Formula	Space group	Case	measured	Method	Remark	ΔE_f [eV per atom]
VRuPdSi₃	Pmm2	-	-	hybrid DFT (HSE06)	doubtful: it includes the strain energy of another functional's geometry	-0.39
NbVSe₅	P4/nmm	-	-	DFT (r2SCAN)	-	-0.46
C4Cl4S3	P-1	-	-	PET-MAD-S 1.6+D3(BJ) (machine-learned potential)	-	-0.03
reidite (zirconium orthosilicate)	-	-	ZrSiO4 (zircon, I41/amd): formation enthalpy -2033.4 kJ/mol, or -3.5125 eV/atom	LAK	doubtful: it includes the strain energy of another functional's geometry	-3.40
Ca₅Cd₄Al	P4/mmm	-	-	hybrid DFT (HSE06)	-	-0.30
La₄TiTeSe₂	I4/mmm	-	-	DFT-PBEsol	-	-1.09
NbW₂O₆	P4₂/mnm	-	-	r²SCAN+rVV10	doubtful: it includes the strain energy of another functional's geometry	-2.25
NiAs-type chromium monotelluride	P6₃/mmc	-	-	DFT (LDA)	-	0.15
Ba₃Pd₂Zn₂	Immm	-	-	DFT-PBEsol	-	-0.40
BaSrLa₂CoTe₂O₁₂	R3	-	-	DFT-PBEsol	-	-2.22
Cs₂PbF₂Br₄	C2/m	-	-	DFT (LDA)	doubtful: it includes the strain energy of another functional's geometry	-1.76
HfTaGe	P4/nmm	-	-	RPA@r²SCAN	-	-0.58
CsAgRuCl₆	P312	-	-	r²SCAN+rVV10	doubtful: it includes the strain energy of another functional's geometry	-1.08
Pb2MgSSe2	I4mm	-	-	DFT (r2SCAN)	-	-0.89
PtCu₂Te₆	P-31m	-	-	DFT (r2SCAN)	-	-0.14
Mg₃Cu₂Cd₂P₄	P-3m1	-	-	DFT (r2SCAN)	-	-0.36
C₁₂H₁₂Cl₄AgN₂	P-1	-	-	DFT (r2SCAN)	doubtful: it includes the strain energy of another functional's geometry	-0.22
Al₂VCr₂N₅	R3m	-	-	MACE-MPA-0 (machine-learned potential)	-	-0.87
Ag₂MnGaSe₄	Aem2	-	-	DFT-PBEsol	-	-0.27
Ta₆PtAl₂	P-62m	-	-	DFT (r2SCAN)	-	-0.25
Zr₄Ti₂VBi	Amm2	-	-	vdW-DF	doubtful: it includes the strain energy of another functional's geometry	0.05
Y₂TiIrSi₂	P-4m2	-	-	DFT (r2SCAN)	-	-0.96
Cr₂Pd₃Pt₃	Fmmm	in the ferromagnetic phase	-	hybrid DFT (HSE06)	doubtful: it includes the strain energy of another functional's geometry	-0.29
ordered SnCd₂Se₁.₅Te₁.₅	Cm	-	-	DFT (r2SCAN)	-	-0.43